Computed values

amorphous-state AlF<sub>3</sub>, reaction Al* + 3 F* + 3 SiCl4(g) → Al vacancy + AlCl3(g) + 3 SiFCl3(g) at a top Al atom (originally bonded to 5 F), 1.39 nm² slab cell / r2SCAN+rVV10 (remark: this method missed its lab check on which materials etch; one site of one small amorphous model) / ΔE<sub>rxn</sub> per atom removed (overall reaction) 3.43 eV
amorphous ternary oxide containing indium and gallium in a mole ratio of 1 to 5, O atom (bonded to 1 In and 3 Ga at 1.91 to 2.37 Å), pristine, quenched model 1 / HSE06 on r2SCAN geometries (remark: such values missed their lab check; a learned potential made the glass) / C_Q(¹⁷O) -1.59 MHz
Zr(NMe2)4 adsorbed on amorphous SiO2 with 4.1 OH per nm², molecular adsorbate, areal density 0.69 nm⁻² / HSE06-D3//r2SCAN+rVV10 (remark: the same calculation in r2SCAN+rVV10 missed its lab check; one small patch, and a learned potential made the glass; the surface is metastable, as it has a lower form; at best metastable, as a reacted form is lower in r2SCAN+rVV10) / adsorption energy E<sub>ads</sub> (negative = exothermic) -1.12 eV
[Si(C<sub>3</sub>H<sub>2</sub>O<sub>4</sub>)(OH)<sub>4</sub>]²⁻ dianion in the aqueous phase, trigonal bipyramidal, singlet, ligand bound by 1 carboxyl O; ligand, in any protonation state: malonate / ωB97M-V/SMD//B3LYP-D4 with 12 explicit outer waters (remark: a species often fell apart among outer waters) / net IAO charge on the outer-sphere waters -0.44 e